[r²SCAN] SrHfV2O8 (C2/m): mean atomic volume = 15 A^3/atom
[r2SCAN+rVV10] Ag2HgSiTe2Se2 (C2): phonon cut-off frequency ν_max = 424 cm⁻¹, maximum longitudinal phonon frequency at the Gamma point = 424 cm⁻¹, average phonon frequency ⟨ω⟩ = 130 cm⁻¹, Debye temperature ΘD based on the mean phonon frequency ⟨ω⟩ = 250 K, largest gap in the phonon spectrum = 135 cm⁻¹, zero-point energy (ZPE) = 24.3 meV/atom
[r2SCAN+rVV10] InGaAlSb3 (Imm2), T = 600 K: phonon frequency below which 50% of the heat is carried = 33 cm⁻¹, phonon frequency below which 90% of the heat is carried = 81 cm⁻¹
[r²SCAN] ErAgW2O8 (C2/m): RMS atomic displacement (W, a axis, 298 K) = 0.067 angstrom, rms displacement u_rms of W along [010] at T = 298 K = 0.066 angstrom, root-mean-square displacement of tungsten along the c axis at 298 K = 0.065 angstrom, RMS atomic displacement (O, a axis, 298 K) = 0.086 angstrom, rms displacement u_rms of O along [010] at T = 298 K = 0.090 angstrom, root-mean-square displacement of oxygen along the c axis at 298 K = 0.088 angstrom
[PBEsol on HSE06 bands + SOC] ordered GaAs0.25P0.75 (P-43m), holes: energy of the highest-frequency phonon mode = 47 meV
[r2SCAN+U] MnTaMoO6 (P42nm), T = 600 K: cutoff frequency for 50% of the phonon heat transport in 100 nm grains = 87 cm⁻¹, cutoff frequency for 90% of the phonon heat transport in 100 nm grains = 263 cm⁻¹
[r2SCAN + SOC] Ba3Ag2S4 (C2/m), holes: (PF/τ)_max (300 K) = 8.5 ×10¹⁰ W/(m K² s), (PF/τ)_max (600 K) = 21 ×10¹⁰ W/(m K² s), (PF/τ)_max (900 K) = 32 ×10¹⁰ W/(m K² s)
[r²SCAN] ordered Mg0.5Cd0.5S (I41/amd): rms vibrational amplitude of magnesium along a single axis at T = 298 K = 0.105 angstrom, rms vibrational amplitude of cadmium along a single axis at T = 298 K = 0.100 angstrom, rms vibrational amplitude of sulfur along a single axis at T = 298 K = 0.092 angstrom
[r²SCAN] BaCr4S7 (P21/c): phonon cut-off frequency ν_max = 394 cm⁻¹, average phonon frequency ⟨ω⟩ = 229 cm⁻¹, Debye temperature ΘD based on the mean phonon frequency ⟨ω⟩ = 439 K, largest gap in the phonon spectrum = 0 cm⁻¹, zero-point energy (ZPE) = 42.6 meV/atom, mass-specific isochoric heat capacity at 298 K = 0.468 J/g·K
[r²SCAN] BiWSbO6 (C2) (remark: signs depend on the cell's orientation): piezoelectric stress coefficient e14 = 0.44 C/m², piezoelectric stress coefficient e16 = -0.87 C/m², piezoelectric stress coefficient e21 = -0.76 C/m², piezoelectric stress coefficient e22 = -3.77 C/m², piezoelectric stress coefficient e23 = -2.20 C/m², piezoelectric stress coefficient e25 = -0.13 C/m²
[r2SCAN + SOC] BaMgSi (P4/nmm) (remark: The undoped crystal's own electrons and holes change the coefficient by 10 μV/K or more up to 10²⁰ per cm³ at 300 K, up to 10²⁰ at 600 K and up to 10²¹ at 900 K, and the second set's often at heavier doping and lower temperature too. Those values hang on the overlap, and on giving electrons and holes the same relaxation time. r2SCAN can close a real gap. HSE06 gives these bands no gap): thermopower S (undoped, T = 300 K) = 11 μV K⁻¹, thermopower S (undoped, T = 600 K) = 19 μV K⁻¹, thermopower S (undoped, T = 900 K) = 22 μV K⁻¹
[r²SCAN] Ca2NiN2 (I4/mmm): rms vibrational amplitude of calcium along a single axis at T = 0 K = 0.047 angstrom, rms vibrational amplitude of nickel along a single axis at T = 0 K = 0.043 angstrom, rms vibrational amplitude of nitrogen along a single axis at T = 0 K = 0.059 angstrom
[r2SCAN + SOC] double perovskite Cs2KBiF6, holes: (PF/τ)_max (300 K) = 14 ×10¹⁰ W/(m K² s), (PF/τ)_max (600 K) = 13 ×10¹⁰ W/(m K² s), (PF/τ)_max (900 K) = 11 ×10¹⁰ W/(m K² s)
[r2SCAN+U] CaMo2O4 (Pmmn): RMS atomic displacement (Ca, a axis, 298 K) = 0.093 angstrom, rms displacement u_rms of Ca along [010] at T = 298 K = 0.069 angstrom, root-mean-square displacement of calcium along the c axis at 298 K = 0.086 angstrom, RMS atomic displacement (Mo, a axis, 298 K) = 0.069 angstrom, rms displacement u_rms of Mo along [010] at T = 298 K = 0.066 angstrom, root-mean-square displacement of molybdenum along the c axis at 298 K = 0.063 angstrom
[r2SCAN and r2SCAN+rVV10] Cs2AgBiBr6 (Fm-3m) (remark: has imaginary modes): max. polar LO freq. = 183 cm⁻¹
[r²SCAN] benitoite-type KCaP3O9: P–O nearest-neighbor distance = 1.49 angstrom, Ca–O nearest-neighbor distance = 2.33 angstrom, K–O nearest-neighbor distance = 2.79 angstrom